Q: What does r²SCAN give for the N self-interstitial adjacent to substitutional Ge on the Ga site in wurtzite GaN (P63mc) (charge 0, Cs symmetry, local vibrational mode: the 3rd highest of 5)?
A: The fractional contribution of the defect's nitrogen atom to the kinetic energy of the mode is 0.87, the kinetic energy fraction of the mode localized on the larger contributor of the 2 Ga neighbors at 1.85 Å from the defect N is 0.04, the squared amplitude of the normalised mass-weighted eigenvector on a Ga atom 1.85 Å from the defect N, smaller of 2 such values is 0.04 and the tilt of the defect N atom's oscillation direction away from the c-axis is 90 degrees.

Q: What does r²SCAN give for Co at an interstitial site adjacent to substitutional C in Si-I (charge 0, C2v symmetry, local vibrational mode: the 2nd highest of 3 found about its light atoms) (remark: further local modes may be missing)?
A: The fractional contribution of the defect's carbon atom to the kinetic energy of the mode is 0.81, the kinetic energy fraction of the mode localized on the larger contributor of the 2 Si neighbors at 1.98 Å from the defect C is 0.10, the squared amplitude of the normalised mass-weighted eigenvector on a Si atom 1.98 Å from the defect C, smaller of 2 such values is 0.03, the kinetic energy fraction of the mode localized on the larger contributor of the 2 Si neighbors at 1.99 Å from the defect C is 0.02, the squared amplitude of the normalised mass-weighted eigenvector on a Si atom 1.99 Å from the defect C, smaller of 2 such values is 0.02 and the angle between ⟨111⟩ and the displacement of the defect C atom is 3 degrees.